{"formula": "orthorhombic NaLiGeSe3", "sg": "Cmcm", "xc": "r2SCAN + SOC", "valence spin splitting [meV]": 0.00, "valence spin splitting coefficient α [eV Å]": 0.00, "conduction spin splitting [meV]": 0.00, "conduction spin splitting coefficient α [eV Å]": 0.00}
{"formula": "hexagonal Li2TaNbO4", "sg": "P-6m2", "xc": "r2SCAN + SOC", "valence spin splitting [meV]": 0.00, "conduction spin splitting [meV]": 0.00}
{"formula": "trigonal CsAgGa2Br8", "sg": "P-3", "xc": "r2SCAN + SOC", "valence spin splitting [meV]": 0.00, "valence spin splitting coefficient α [eV Å]": 0.00, "conduction spin splitting [meV]": 0.00, "conduction spin splitting coefficient α [eV Å]": 0.00}
{"formula": "monoclinic Sr2Br3Cl", "sg": "C2/m", "xc": "r2SCAN + SOC", "valence spin splitting [meV]": 0.00, "valence spin splitting coefficient α [eV Å]": 0.00, "conduction spin splitting [meV]": 0.00, "conduction spin splitting coefficient α [eV Å]": 0.00}
{"formula": "triclinic Li2CaThCl8", "sg": "P-1", "xc": "r2SCAN + SOC", "valence spin splitting [meV]": 0.00, "valence spin splitting coefficient α [eV Å]": 0.00, "conduction spin splitting [meV]": 0.00, "conduction spin splitting coefficient α [eV Å]": 0.00}
{"formula": "triclinic C22H16N2O2", "sg": "P-1", "xc": "r2SCAN + SOC", "valence spin splitting [meV]": 0.00, "valence spin splitting coefficient α [eV Å]": 0.00, "conduction spin splitting [meV]": 0.00, "conduction spin splitting coefficient α [eV Å]": 0.00}
{"formula": "monoclinic Fr2LiF3", "sg": "C2/m", "xc": "r2SCAN + SOC", "valence spin splitting [meV]": 0.00, "valence spin splitting coefficient α [eV Å]": 0.00, "conduction spin splitting [meV]": 0.00, "conduction spin splitting coefficient α [eV Å]": 0.00}
{"formula": "monoclinic lead dihydroxide (Pb(OH)2)", "sg": "Cm", "xc": "r2SCAN + SOC", "valence spin splitting [meV]": 8, "conduction spin splitting [meV]": 52}
{"formula": "monoclinic C9H15NO7", "sg": "Cc", "xc": "r2SCAN + SOC", "valence spin splitting [meV]": 2, "conduction spin splitting [meV]": 0.00}
{"formula": "rhombohedral Ba6SrZr(BO3)6", "sg": "R-3", "xc": "r2SCAN + SOC", "valence spin splitting [meV]": 0.00, "valence spin splitting coefficient α [eV Å]": 0.00, "conduction split off energy [eV]": 0.072, "conduction spin splitting [meV]": 0.00, "conduction spin splitting coefficient α [eV Å]": 0.00}
{"formula": "tetragonal K2ZnSiTe4", "sg": "I-42m", "xc": "r2SCAN + SOC", "valence spin splitting [meV]": 0.00, "conduction spin splitting [meV]": 0.00, "conduction spin splitting coefficient α [eV Å]": 0.11}
{"formula": "Na3Sc2AlSe6", "sg": "C2/m", "xc": "r2SCAN + SOC", "valence spin splitting [meV]": 0.00, "valence spin splitting coefficient α [eV Å]": 0.00, "conduction spin splitting [meV]": 0.00, "conduction spin splitting coefficient α [eV Å]": 0.00}
{"formula": "tetragonal InSb2O4Cl", "sg": "P4/mmm", "xc": "r2SCAN + SOC", "valence spin splitting [meV]": 0.00, "valence spin splitting coefficient α [eV Å]": 0.00, "conduction spin splitting [meV]": 0.00, "conduction spin splitting coefficient α [eV Å]": 0.00}
{"formula": "monoclinic C12H15ClFN", "sg": "P2_1", "xc": "r2SCAN + SOC", "valence spin splitting [meV]": 0.00, "conduction spin splitting [meV]": 0.00}
{"formula": "monoclinic RaSn3S4", "sg": "Pm", "xc": "r2SCAN + SOC", "valence spin splitting [meV]": 7, "conduction spin splitting [meV]": 56}
{"formula": "monoclinic Ac4N2Se2S", "sg": "C2/m", "xc": "r2SCAN + SOC", "valence spin splitting [meV]": 0.00, "valence spin splitting coefficient α [eV Å]": 0.00, "conduction spin splitting [meV]": 0.00, "conduction spin splitting coefficient α [eV Å]": 0.00}